Simulation summary

trigonal Ac2O2Te [P-3m1]
functional: r2SCAN+rVV10, averaged at 300 K
average effective mass of holes: 0.85 m₀

tetragonal Rb2SnTe5 [I4/mcm]
functional: r2SCAN+rVV10, averaged at 300 K
average effective mass of holes: 0.86 m₀

orthorhombic InTe (indium monotelluride) [Cmc21]
functional: r2SCAN, averaged at 300 K
average effective mass of holes: 0.57 m₀
experimental value: InTe (tetragonal, I4/mcm): hole mass 0.26 m_e

cubic ScCr2Ga [Fm-3m]
functional: r2SCAN+rVV10, averaged at 300 K
average effective mass of holes: 0.81 m₀

tetragonal Pb4OSe3 [P4/nmm]
functional: r2SCAN+rVV10, averaged at 300 K
average effective mass of holes: 0.19 m₀

monoclinic Cd7Se6Cl2 [Pm]
functional: r2SCAN+rVV10, averaged at 300 K
average effective mass of holes: 0.87 m₀

monoclinic Ba3Ag2Te4 [Cm]
functional: r2SCAN+rVV10, averaged at 300 K
average effective mass of holes: 1.26 m₀

orthorhombic Ac2ZnO4 [Cmce]
functional: r2SCAN, averaged at 300 K
average effective mass of holes: 0.72 m₀

rhombohedral BeSnO3 [R-3c]
functional: a calculation of effective masses (r2SCAN on HSE06's structure, without spin-orbit coupling)
average effective mass of holes: 4.62 m₀
electron density-of-states effective mass: 0.39 m₀
electron effective mass in the lightest direction: 0.38 m₀
largest principal value of the conduction-band effective mass tensor: 0.40 m₀
energy of the next band above the CBM at the same k-point, relative to the CBM: 5.00 eV
hole DOS mass: 22.84 m₀

cubic double perovskite Sr2CdWO6 [Fm-3m]
functional: r2SCAN, averaged at 300 K
average effective mass of holes: 0.72 m₀

rhombohedral Li6SrCa2O6 [R-3]
functional: r2SCAN, averaged at 300 K
average effective mass of holes: 1.94 m₀

monoclinic CaCdSi2O6 [C2/c]
functional: r2SCAN, averaged at 300 K
average effective mass of holes: 2.81 m₀

rutile tin dioxide
functional: r2SCAN+rVV10, averaged at 300 K
average effective mass of holes: 1.56 m₀

cubic Mn2In2O7 [Fd-3m]
functional: r2SCAN, averaged at 300 K
average effective mass of holes: 3.36 m₀

orthorhombic Zn2Al3Sb3Se2 [Imm2]
functional: r2SCAN+rVV10, averaged at 300 K
average effective mass of holes: 0.30 m₀

hexagonal NaSnN [P63mc]
functional: r2SCAN+rVV10, averaged at 300 K
average effective mass of holes: 1.12 m₀

cubic SbSeI (antimony selenoiodide) [F-43m]
functional: r2SCAN+rVV10, averaged at 300 K
average effective mass of holes: 3.687 m₀

TaNbS8 [Cc]
functional: r2SCAN, averaged at 300 K
average effective mass of holes: 0.90 m₀

tetragonal ScMoCrGa [P42/mmc]
functional: r2SCAN+rVV10, averaged at 300 K
average effective mass of holes: 1.16 m₀

Zr2N2IBr [Pmm2]
functional: r2SCAN+D4, averaged at 300 K
average effective mass of holes: 0.58 m₀

rhombohedral Cd2ScSbO6 [R3]
functional: a calculation of effective masses (r2SCAN on HSE06's structure, without spin-orbit coupling)
average effective mass of holes: 2.61 m₀
electron density-of-states effective mass: 0.31 m₀
electron effective mass in the lightest direction: 0.31 m₀
largest principal value of the conduction-band effective mass tensor: 0.34 m₀
energy of the next band above the CBM at the same k-point, relative to the CBM: 2.61 eV
hole DOS mass: 4.08 m₀

hexagonal SbI3 (antimony triiodide) [P63/mmc]
functional: r2SCAN+D4, averaged at 300 K
average effective mass of holes: 0.77 m₀

trigonal SiAsH [P3m1]
functional: a calculation of effective masses (r2SCAN on HSE06+D3's structure, without spin-orbit coupling)
average effective mass of holes: 0.64 m₀
electron density-of-states effective mass: 1.26 m₀
electron effective mass in the lightest direction: 0.22 m₀
largest principal value of the conduction-band effective mass tensor: 0.70 m₀
energy of the next band above the CBM at the same k-point, relative to the CBM: 1.92 eV
hole DOS mass: 0.90 m₀

monoclinic Zr2I3Cl [Cm]
functional: r2SCAN, averaged at 300 K
average effective mass of holes: 1.28 m₀